Crystal  Space group  System  Method  Remark  Result
gas-phase dissociative ionization e⁻ + InMe2(OH) → InMe(OH)⁺ + CH3 + 2 e⁻  -  -  PBE0-D3(BJ)//ωB97X-D3(BJ)  not checked against measurements  thermochemical threshold at 0 K 9.19 eV
an isolated pair of neutral Li and V atoms  -  lowest electronic state found  scalar-relativistic r²SCAN  -  highest occupied molecular orbital (HOMO) energy at r = 1.3 Å -3.06 eV; highest occupied molecular orbital (HOMO) energy at r = 1.4 Å -3.07 eV; highest occupied molecular orbital (HOMO) energy at r = 1.5 Å -2.85 eV; highest occupied molecular orbital (HOMO) energy at r = 1.6 Å -2.68 eV; highest occupied molecular orbital (HOMO) energy at r = 1.8 Å -3.62 eV; highest occupied molecular orbital (HOMO) energy at r = 2 Å -3.54 eV
amorphous HfO2 with 6.7 OH per nm²  -  reaction O-H* + Hf(NMe2)4 → O-Hf(NMe2)3* + HNMe2 (Hf(NMe2)4 = tetrakis(dimethylamido)hafnium) at a full inhibitor layer of hexanethiol (bound by HexSH + OH* → C6H13S* + H2O; 4.2 per nm²), 1.19 nm² cell  rev-vdW-DF2//r²SCAN+rVV10  not checked against measurements; one patch of a glass that a learned potential made  ΔE, separated reactants → adsorbed products 2.27 eV; overall reaction energy, separated reactants to separated products 0.54 eV
reaction NH₃* + F* → NH₂* + HF* on Si-terminated NbSi₂(101̄2)  -  -  RPBE//rev-vdW-DF2  -  Ea relative to separately adsorbed reactants 1.16 eV
amorphous SiO2 with 1.4 free OH per nm²  -  one impact of a neutral 50 eV Ar atom, incident at 30° from the normal, on a line that passes 1.84 Å from O 1.0 Å below the top and 1.53 Å from O 2.8 Å below the top, slab at 0 K, depths below the host's highest atom, negative above it  r²SCAN molecular dynamics  one trajectory, not a mean; a learned potential made the glass  kinetic energy of the projectile at t = 0.8 fs 50.01 eV; kinetic energy of the projectile at t = 5 fs 49.91 eV; kinetic energy of the projectile at t = 9.2 fs 49.35 eV; kinetic energy of the projectile at t = 13.4 fs 47.87 eV; kinetic energy of the projectile at t = 17.7 fs 46.66 eV; kinetic energy of the projectile at t = 22.1 fs 46.81 eV
the reaction N2H4* + I* → NH2NH* + HI* on Mo(111)  -  -  harmonic transition-state theory on optB88-vdW//rev-vdW-DF2  the same calculation in rev-vdW-DF2 missed its lab check on barriers  log10(kf/s⁻¹) at 200 °C, per site at unit coverages -9.0; log10(kf/s⁻¹) at 300 °C, per site at unit coverages -4.9; log10(kf/s⁻¹) at 400 °C, per site at unit coverages -2.0; lg(k_rev/s⁻¹) at 300 °C, site-normalised, unit coverages 5.1
the reaction (CH3)2NNH2* → N(CH3)2* + NH2* on Cu(111)  -  -  harmonic transition-state theory on r²SCAN+rVV10//rev-vdW-DF2  the same calculation in rev-vdW-DF2 missed its lab check on barriers  log10(k1/s⁻¹), forward step, T = 200 °C 5.7; log10(k1/s⁻¹), forward step, T = 300 °C 7.1; log10(k1/s⁻¹), forward step, T = 400 °C 8.1; lg(k_rev/s⁻¹) at 300 °C, site-normalised, unit coverages -0.2; common logarithm of the reaction probability per molecule striking the surface from the gas at 300 °C -0.6
amorphous SiO₂ containing one OH for every six silicon atoms (simulated as Si₃₆O₇₅H₆)  -  one H2 molecule, at one cell's bottleneck, in a ring of 12 Si and 12 O atoms, centred 2.43 Å from the nearest atom of the undisturbed glass, closest contact H to O 2.40 Å  rev-vdW-DF2 on r²SCAN+rVV10 geometries  not checked against measurements; the glass is a bond-switching model  Ea for permeation (highest transition state on the easiest route through the glass vs. the free gas) 0.11 eV; diffusion barrier (highest point on the lowest-barrier path through the glass, relative to the lowest-energy site) 0.25 eV
the gas-phase dissociative electron attachment e⁻ + Ru(OH)3 → Ru(OH)2⁻ + OH  -  -  CCSD(T)//ωB97X-D3(BJ)  not checked against measurements  thermochemical threshold at 0 K 1.38 eV
gas-phase reaction SiH3OCH(CH2N(CH3)2)(CH3) → CH3N(CH2)CH3 + SiH3OCHCH3  -  -  RPBE//PBE0-D3(BJ)  not checked against measurements  ΔH_rxn at 298 K 247.5 kJ mol⁻¹
In-Ga-Zn oxide (amorphous, 1:1:2 metal atomic ratio)  -  O atom (of a hydroxyl; neighbours In at 2.17 Å (which has 5 O), Zn at 2.26 Å (6 O), In at 2.27 Å (5 O); H at 0.971 Å; 0.97 Å from the defect) at interstitial H (charge +1; as a hydroxyl; nearest metals In at 2.5 Å, In at 2.6 Å, Zn at 2.7 Å, In at 2.8 Å and Zn at 2.8 Å), 1 eV broadening, energy scale calibrated to ZnO's measured peak  r²SCAN with a full core hole  such values missed their lab check; a learned potential made the glass  E_onset (O K-edge, σ = 0.25 Mb) 533.20 eV; O K-edge absorption centroid position in the 528–548 eV window 539.04 eV; 1st peak energy in O K-XANES (of 2 peaks) 535.0 eV; energy of the 2nd of 2 maxima in the oxygen K-edge X-ray absorption spectrum 538.3 eV
amorphous HfO2 on amorphous InGaZn4O7  -  mean line of the regular In atoms inside the amorphous InGaZn4O7 in a stack  r²SCAN ΔSCF on HSE06 geometries  one small model of the interface  EB(In 3d, solid, from a-InGaZn₄O₇ VBM) − EB(In 3d, InCl₃ gas, from E_vac) -10.29 eV
a-Si₂N₂O (NH₂: 1.7 nm⁻², OH: 3.4 nm⁻², NH: 3.4 nm⁻²)  -  reaction GeH4 → GeH3* + H* (with the H going to the surface's N or O, opening one of the surface's Si-N bonds), 1.18 nm² cell, gas at 10 Pa  transition-state theory on ωB97M-V//r²SCAN+rVV10  r2SCAN+rVV10 missed its lab check on sticking probabilities; an unconfirmed saddle; its edge-sharing tetrahedra may be unusually reactive; one patch of a glass that a learned potential made; the product can fall back, so it assumes a further step that takes 1 s; the slab has a lower form; with estimated vibrations  log10(net TOF / s⁻¹) at 150 °C, without competing reactions -17.5; log10(net TOF / s⁻¹) at 250 °C, without competing reactions -14.0; log10(net TOF / s⁻¹) at 350 °C, without competing reactions -11.8; log10(net TOF / s⁻¹) at 450 °C, without competing reactions -11.7
ordinary Si–Si bond in the vicinity of the Si(001)/SiO₂ interface  -  0.2 Å into the amorphous SiO2 from interface 2, total charge +1, reaction: Si-H-Si → Si-Si + H on a nearby anion  HSE06 + transition-state theory with a kT/h prefactor  one path at one site in one model; the products have a lower arrangement; not checked against measurements  log10 of the reverse-reaction rate per second with zero-point vibrational energy correction, 125 °C -0.7; log10 of the reverse-reaction rate per second with zero-point vibrational energy correction, 400 °C 5.1
an isolated pair of neutral B and Mn atoms  -  lowest electronic state found, head-on collision, by centre-of-mass energy  scalar-relativistic ωB97M-V  not checked against measurements  distance of closest approach r0 at E = 1000 eV 0.3114 Å; distance of closest approach r0 at E = 3000 eV 0.1898 Å
exit-channel complex of the gas-phase Nb(CH₃O)₅ + Si₂H₆ → NbH(CH₃O)₄ + CH₃OSiH₂SiH₃ ligand exchange  -  singlet  r²SCAN-D4//ωB97X-D3(BJ)  not checked against measurements  enthalpy change from the free reactants at 298 K 1.7 kJ mol⁻¹
gaseous PH2(NHtBu)  -  name: (tert-butylamino)phosphine  binary-encounter-Bethe (BEB) theory on Hartree-Fock orbitals with an ωB97M-V threshold  not checked against measurements  total electron impact ionisation cross-section at 10 eV 0.247 Å²; total electron impact ionisation cross-section at 12 eV 0.906 Å²; total electron impact ionisation cross-section at 15 eV 2.31 Å²; total electron impact ionisation cross-section at 20 eV 5.98 Å²; total electron impact ionisation cross-section at 30 eV 11.5 Å²; total electron impact ionisation cross-section at 50 eV 16.0 Å²
monoclinic Ga₂O₃  -  defect pair of N at the O position and Ti at the Ga position (N_O–Ti_Ga), in its lowest form at each charge  DD-r²SCAN  not checked against measurements  lowest principal value of the force dipole tensor at defect charge q = 0 (positive when it dilates the crystal) 2.3 eV; intermediate eigenvalue of the elastic dipole tensor in charge state 0 (positive for lattice expansion) 3.6 eV; largest eigenvalue of the defect force-dipole tensor at charge 0 (positive when the defect expands the lattice) 3.7 eV
B4-type AlN with 25% of its cation sites occupied by In, columnar dopant ordering along the c axis  -  stress-free, Al36In12N48 cell, uniform polarization reversal through the layered hexagonal structure  HSE06 on r²SCAN+rVV10 geometries  -  calculated band gap (at the transition state) 2.88 eV
a-Al₂O₃ functionalized with OH at 7.2 groups/nm²  -  C atom (bonded to H, C and N; 2.2 Å above the adsorbate-free surface's top heavy atom) of intact adsorbed imidazole, coverage 0.90 per nm²  r²SCAN ΔSCF on r²SCAN+rVV10 geometries  not checked against measurements; one small patch, and a learned potential made the glass; the surface is metastable, as it has a lower form  core-level C 1s binding-energy shift (relative to C bonded to H, C and N in gaseous imidazole, 1.37 and 1.37 Å from its heavy neighbours) 0.63 eV; initial-state part of the C 1s shift (relative to C bonded to H, C and N in gaseous imidazole, 1.37 and 1.37 Å from its heavy neighbours) 1.48 eV; final-state (screening) part of the C 1s shift (relative to C bonded to H, C and N in gaseous imidazole, 1.37 and 1.37 Å from its heavy neighbours) -0.85 eV
gas-phase DEA channel AlCl(OH)₂ + e⁻ → AlCl(OH) + OH⁻  -  -  r²SCAN-D4//ωB97X-D3(BJ)  not checked against measurements  thermochemical threshold at 0 K 3.64 eV
Hf–O bond-breaking step in the wet etching of HfO₂ (modeled by the Hf(OH)₃-OHf(OH)₃ cluster) by aqueous HO₂⁻ with retention of the etchant's O–O bond  -  3 further explicit waters, etchant at 1 mol/L, a path on which the metal first binds the new group  B3LYP-D4/C-PCM  this method missed its lab check; the metal has fewer neighbors than in many solids, so may react far more easily than its film; the metal may hold too few waters; ωB97M-V's barriers on metals are below measured ones; forms with a further bridge, which can be much lower, were left out  Gibbs free energy rise ΔG (25 °C, between the two barrier-defining points of ωB97M-V) 48.9 kJ mol⁻¹
gaseous Ta(NEt)Et3  -  -  PBE0-D3(BJ)  -  Ta-N bond length (central atom to ligand) 1.755 Å; Ta-C bond length (central atom to ligand) 2.150 Å; IAO atomic charge at the Ta centre 1.38 e; q_Bader(Ta), central atom 2.33 e
isolated neutral He–Mg atom pair  -  lowest electronic state found, spin-unrestricted  scalar-relativistic PBE0  unlike r2SCAN's  number of spin-up minus spin-down electrons with the atoms 0.45 Å apart 0.00
Na₃B₂₀  #65  r2SCAN structure, axes c < a < b  r²SCAN + Boltzmann transport with a constant relaxation time  this method missed its lab check on Hall coefficients for a constant mean free path; a component's sign depends on the scattering that is assumed; so anisotropic that a polycrystal's value can lie far from the mean  initial slope dρ_H/dB of the ordinary Hall resistivity for B ∥ a at 295 K (negative if electron-like) 23.5 ×10⁻¹⁰ m³/C; 295 K ordinary Hall coeff. (low field, B along b, − for electrons, + for holes) 5.31 ×10⁻¹⁰ m³/C; ordinary Hall coefficient R0 in the low-field limit (T = 295 K, H ∥ c, negative for electrons) 12.0 ×10⁻¹⁰ m³/C; orientation-averaged normal Hall coefficient at 295 K (low field, negative for n-type conduction) 13.6 ×10⁻¹⁰ m³/C
gas-phase reaction BH2N(C(CH3)(NCH(CH3)2))(CH(CH3)2) → CH3CH(CH3)NC(CH3)NC(CH3)CH3 + BH3  -  -  RPBE//PBE0-D3(BJ)  the same calculation in ωB97M-V missed its lab check on main-group barriers; the saddle lies below the separated products  transition-state enthalpy relative to reactants at 298 K, one step 116.1 kJ mol⁻¹
hydrolysis of Si(OH)₃–OSiH₃ (a cluster mimicking SiO₂) at the Si–O bond promoted by NH₃(aq)  -  3 further explicit waters, etchant at 1 mol/L, associative path  ωB97M-V/SMD//B3LYP-D4  this method missed its lab check  Gibbs free energy of the reactant complex relative to the separated reactants at 25 °C 13.2 kJ mol⁻¹; free energy of TS1 (Si–O formation with H transfer) relative to the isolated reactants at 25 °C 57.1 kJ mol⁻¹; Gibbs free energy change for forming the intermediate adduct from the separated reactants at 25 °C 39.8 kJ mol⁻¹; free energy of the second transition state (Si–O bond breaking) relative to the isolated reactants at 25 °C 62.6 kJ mol⁻¹; G(product complex) − G(separated reactants) at 25 °C 24.6 kJ mol⁻¹
gas-phase ion-pair formation e⁻ + Rh(MeCp)(CO)2 → Rh(CO)2⁺ + MeCp⁻ + e⁻  -  -  ωB97M-V//ωB97X-D3(BJ)  not checked against measurements; a ground state's spin is unsure  thermochemical threshold at 0 K 9.75 eV
the reaction CH3C(CH)(CH3)N* → CH3C(CH)CH3* + N* on Si-terminated hexagonal MoSi2(10-11)  -  -  r²SCAN+rVV10//rev-vdW-DF2  not checked against measurements  reaction energy for separately adsorbed reactants and products 0.57 eV
the reaction N(CH3)2* → CH3NCH2* + H* on Si-terminated NiSi2(111)  -  -  r²SCAN+rVV10//rev-vdW-DF2  the same calculation in rev-vdW-DF2 missed its lab check  forward activation barrier from the adsorbed reactant 1.00 eV
amorphous InGaZnO4 of low density (5.24 g/cm³)  -  Zn atom (bonded to 4 O; 3.55 Å from the defect) at an O vacancy holding two H (charge 0; as two H on metals; the missing O was bonded to 2 Ga and 1 Zn; nearest metals Zn at 1.7 Å, Ga at 2.0 Å, Ga at 2.7 Å, Zn at 2.8 Å and Zn at 3.5 Å)  r²SCAN  not checked against measurements; a learned potential made the glass; includes a lasting rearrangement of the glass; with the core hole its sign may differ  Zn 1s binding energy shift in the initial-state approximation, relative to the Zn mean in the pristine film 0.18 eV; Zn 1s binding energy shift in the initial-state approximation, relative to the same atom without the defect 0.23 eV
In-Ga-Zn oxide (amorphous, 10:1:1 metal atomic ratio)  -  In atom (bonded to 5 O; 3.34 Å from the defect) at an O vacancy holding one H (charge -1; as H on metal; the missing O was bonded to 4 In; nearest metals In at 1.7 Å, In at 1.9 Å, In at 2.2 Å, In at 3.1 Å and In at 3.7 Å)  LAK on r²SCAN geometries  such values missed their lab check, which had only other elements; a learned potential made the glass; it may ionize in a larger cell; metals trap two of the electrons, and in HSE06 such forms are almost never as stable as charge +1  quadrupole coupling constant C_Q of ¹¹⁵In -210 MHz